Simulation summary

Task: estimate the HSE06 result for neutral V_{In} in InGa3S4 (P3m1, #156) (32-atom supercell).
Answer: calculated highest occupied to lowest unoccupied eigenvalue gap 0.000 eV and max. atomic spin moment ms 0.231 μ_B

Task: estimate the PBE0 result for C substituting for N (site 6 of 6) in YGa4AlN6 (P3m1) (16.7% C).
Answer: calculated highest occupied to lowest unoccupied eigenvalue gap 0.000 eV

Q: What does PBEsol0 give for N substituting for O (4-fold site) in Sc2O3 (P-3m1) (1 in 18)?
A: The calculated highest occupied to lowest unoccupied eigenvalue gap is 3.109 eV, the net μ_spin per cell is 1 μ_B and the max. atomic spin moment ms is 0.509 μ_B.

Q: What does PBE0+D3(BJ) give for N_{O} (6-fold site) in BaZrO3 (barium zirconium oxide) (P63/mmc, #194) (substituted fraction x = 1/18)?
A: The calculated highest occupied to lowest unoccupied eigenvalue gap is 1.984 eV, the net μ_spin per cell is 1 μ_B and the max. atomic spin moment ms is 0.668 μ_B.

Task: estimate the PW91 result for Si substituting for As (site 2 of 2) in CrAsBr (R3m) (25% Si).
Answer: calculated highest occupied to lowest unoccupied eigenvalue gap 0.000 eV

Q: What does PBEsol give for Ru_{In} (site 4 of 6) in In3P2As (Cm, #8) (8.33% Ru doping)?
A: The calculated highest occupied to lowest unoccupied eigenvalue gap is 0.000 eV.

Q: What does PBE+U give for Mn_{Zn} in ZnPtF6 (R-3, #148) (substituted fraction x = 1/4)?
A: The calculated highest occupied to lowest unoccupied eigenvalue gap is 1.279 eV.

Task: estimate the PBEsol result for N substituting for O (next to 1 W) in WMoO6 (P4mm) (8.33% N).
Answer: calculated highest occupied to lowest unoccupied eigenvalue gap 0.000 eV

Q: What does PBE0@PBE give for C_{N} (site 6 of 8) in Sn2GeSi3N8 (Pm, #6) (12.5% C doping)?
A: The calculated highest occupied to lowest unoccupied eigenvalue gap is 2.146 eV, the net μ_spin per cell is 1 μ_B and the max. atomic spin moment ms is 0.242 μ_B.

Task: estimate the PBEsol result for neutral V_{W} (next to 3 S and 3 Se) in WSeS (tungsten sulfide selenide) (P-6m2, #187) (36-atom supercell).
Answer: calculated highest occupied to lowest unoccupied eigenvalue gap 0.000 eV

Task: estimate the PBE result for neutral V_{S} (site 2 of 2) in Pb5S4Se (C2/m, #12) (30-atom supercell).
Answer: calculated highest occupied to lowest unoccupied eigenvalue gap 0.105 eV

Q: What does LDA give for InGa2PAs2 (P3m1, #156)?
A: The calculated highest occupied to lowest unoccupied eigenvalue gap is 0.000 eV.